Simulation summary

Compound & Space group & Case & Theory & Remark & Result \\
\hline
TiB$_{2}$ & P6/mmm & Nb$_\text{Ti}$ center & optB86b-vdW on r2SCAN geometries & not checked against measurements; may not be converged with the cell's size & Nb impurity formation energy, referenced to bulk Nb and bulk Ti 0.81 eV \\
α-Al$_{2}$O$_{3}$(0001) surface without adsorbates & - & band of the rock of CH3 bonded to Si (the lower in wavenumber of 2 such; one mode per cell) at the reacting site after the step SiMe2(NMe2)2 → SiMe2(NMe2)* + NMe2*, 1.4 nm² surface cell & r2SCAN+rVV10 & such values missed their lab check in r2SCAN+rVV10; other bonds also changed, which the equation doesn't show; the product may have lower forms & ω$_{harm}$ 771 cm^-1 \\
hydroxylated α-cristobalite SiO$_{2}$(101) (single silanols, 4.9 OH/nm²) & - & band of the N-H stretch of NH bonded to C and Hf (one mode per cell) at the reacting site after the step O-HfCl3* + MeNH2 → O-HfCl2(NHMe)* + HCl (earlier: HfCl4 binds at O-H and loses Cl as HCl), 1.6 nm² surface cell & GGA-PBEsol & such values missed their lab check in r2SCAN+rVV10; another conformer than in r2SCAN+rVV10; the product may have lower forms & ω$_{harm}$ 3366 cm^-1 \\
monoclinic ZrO2 & P21/c & Cl on O's site next to Nb on Zr's site, charge +1, spin 1/2, on the O site with 3 Zr at a mean 2.09 Å, about C1 symmetry, nucleus: Cl with 1 Nb at 2.37 Å, 2 Zr at 2.45 to 2.62 Å and 3 O at 2.63 to 2.70 Å, part of the defect, 2.37 Å from the atom with the most spin & PBEsol on HSE06 geometries & the sign means little, as η is near 1 & quadrupolar coupling constant C$_{Q}$ of chlorine-35 -13.3 MHz \\
solid Y(C9H15O2)3(phen) (C9H15O2 has SMILES CC(C)C(=O)C=C([O-])C(C)C) & - & molecular crystal, space group P21/c, 4 formula units per primitive cell, hypothetical packing copied from the Dy analogue & rev-vdW-DF2 & - & density 1.283 g/cm3; lattice constant along the unique axis 23.952 Å \\
mono-H diamond(100)-(2×1), one H per dimer atom & - & etch step (*C)2(*CH)CH + Cl2(g) → (*C)2CHCl + *CHCl (Cl2 breaking the C-C dimer bond), 1.01 nm² supercell & HSE06-D3(BJ)//r2SCAN+rVV10 & not checked against measurements & reaction energy from the separated reactants to the product 1.76 eV; ΔE$_{rxn}$ (separated reactants → product, most favourable site found) 1.07 eV \\
ZrB$_{2}$ & P6/mmm & dissolved Ga, chemical potentials bounded by the elemental phases or spontaneous vacancy formation, competing compounds not considered & RPBE on r2SCAN geometries & not checked against measurements; may not be converged with the cell's size; this route is in doubt & Q$_{int}$ (equilibrium, Zr-rich, from the most stable site) 10.90 eV; Q$_{int}$ (equilibrium, B-rich, from the most stable site) 10.38 eV \\
F⁻-induced Sc–O bond scission in the Sc$_{2}$O$_{3}$ model cluster Sc(OH)$_{2}$(H$_{2}$O)-OSc(OH)$_{2}$(H$_{2}$O) in water & - & 1 M etchant, 3 more waters treated explicitly, bond from the metal to the incoming group forms first & PBE0-D3(BJ)/SMD//B3LYP-D4 & this method missed its lab check; the change with temperature is unreliable; the metal has fewer neighbors than in many solids, so may react far more easily than its film; the metal may hold too few waters; ωB97M-V's barriers on metals are below measured ones; forms with a further bridge, which can be much lower, were left out & log10(k$_{Eyring}$/s⁻¹) per bond at 80 °C with 1 mol/L etchant 8.2 \\
the aqueous cleavage of the Mo-N bond of MoO2(OH)-NHMoO2OH (a cluster model of the oxidised surface of a nitride of Mo) by OH⁻ & - & 3 further explicit waters, etchant at 1 mol/L, hydrolysis & ωB97M-V/C-PCM//B3LYP-D4 & this method missed its lab check; the change with temperature is unreliable; the metal has fewer neighbors than in many solids, so may react far more easily than its film; the metal may hold too few waters; ωB97M-V's barriers on metals are below measured ones; forms with a further bridge, which can be much lower, were left out & log10(k$_{Eyring}$/s⁻¹) per bond at 80 °C with 1 mol/L etchant 12.9 \\
ordered Hf$_{0.5}$Zr$_{0.5}$O$_{2}$ & Pc & W$_\text{Hf}$–Al$_\text{Hf}$ pair, polar orthorhombic phase, Hf and Zr in alternate (001) planes, charge -2, spin 3/2, about C1 symmetry, nucleus: W with 6 O at 2.07 to 2.17 Å, part of the defect and with the most spin & r2SCAN on HSE06 geometries & - & integrated spin magnetization in the atom's Voronoi volume 2.145 electrons \\
wurtzite GaN & - & Mn$_\text{Ga}$–As$_\text{N}$ pair, charge 0, spin 2, about C3v symmetry, nucleus: N with 4 Ga at 1.99 to 2.01 Å, 2.54 Å from the atom with the most spin & DD-PBE0 on HSE06 geometries & - & a$_{iso}$(¹⁴N) 1.48 MHz; ¹⁴N dipolar HFCC A$_{dip}$ (A∥ = A$_{iso}$ + 2A_dip) 0.19 MHz; ¹⁴N quadrupole coupling constant e²qQ/h 0.54 MHz; integrated spin magnetization in the atom's Voronoi volume 0.018 electrons \\
missing N atom near the interface of a SiO$_{2}$ film on GaN(1-100) & - & distance into GaN from interface 1: 0.5 Å, first coordination shell of 3 Ga and 1 Si & HISS & one site in one model; the same calculation in HSE06 missed its lab check & spacing of the (q/q−1) and (q+1/q) charge transition levels, U_eff = ε(q/q−1) − ε(q+1/q), at q = -2 0.65 eV \\
fluorinated m-HfO$_{2}$(-111) (18.3 F/nm²) & - & one impact of a neutral 25 eV Ar atom, incident at 30° from the normal, on a line that passes 1.72 Å from F 1.0 Å above the top and 1.09 Å from Hf 0.5 Å below the top, slab at 0 K & r2SCAN molecular dynamics & not checked against measurements; one trajectory, not a mean & number of unrestored bonds in the slab between the remaining atoms, after relaxing 2; newly formed bond count in the slab among the atoms that remain, after relaxation 4 \\
hydrogen-passivated Si$_{0.5}$Ge$_{0.5}$(100)-2×1 surface with a single H bonded to every dimer atom & - & etch step (*Si)2Si(OH)2 + H2O(g) + H2O(g) → (*Si)Si(OH)3 + *SiH + H2O(g) (H2O breaking the Si-Si back bond, with a second H2O as the proton's relay; once the site has reacted with 1 H2O), attack on the 2.36 Å bond of Si, initial distances to O, O, Si and Si of 1.64, 1.65, 2.36 and 2.36 Å respectively, 1.22 nm² slab cell & r2SCAN+rVV10 & one random arrangement of the alloy & Si-O distance at the transition state (a bond that the reaction forms) 1.67 Å; O-H distance at the transition state (a bond that the reaction forms) 1.03 Å; Si-H distance at the transition state (a bond that the reaction forms) 2.39 Å; O···H distance in the TS, shorter of the two bonds that break 1.01 Å; O-H distance at the TS (longer of the two bonds cleaved) 1.57 Å; TS bond distance of the Si–Si bond cleaved in the reaction 3.57 Å \\
amorphous indium gallium zinc oxide with an atomic ratio of In:Ga:Zn = 3:1:1 & - & O atom (bonded to 1 In, 1 Ga and 1 Zn at 1.81 to 2.11 Å), pristine structure from quench run 6 & LAK on r2SCAN geometries & such values missed their lab check; a learned potential made the glass & C_Q (e²qQ/h) of ¹⁷O 5.37 MHz \\
unsupported 6-cation-layer ZrO$_{2}$ (101) slab cleaved from the tetragonal P42/nmc phase & - & indexed on a 3.6 × 3.6 × 5.2 Å cell, with 2 H2O taken up on each face, doped with 1 Ti for Zr per 45 Å² cell, dopants in the second cation layer & r2SCAN+rVV10 & not checked against measurements & mean change on doping in the bond vectors of cation layer 1, counted from the face near the dopants 0.45 Å; mean change on doping in the bond vectors of cation layer 2, counted from the face near the dopants 0.22 Å; mean change on doping in the bond vectors of cation layer 3, counted from the face near the dopants 0.10 Å; mean change on doping in the bond vectors of cation layer 4, counted from the face near the dopants 0.04 Å; mean change on doping in the bond vectors of cation layer 5, counted from the face near the dopants 0.01 Å; mean change on doping in the bond vectors of cation layer 6, counted from the face near the dopants 0.01 Å \\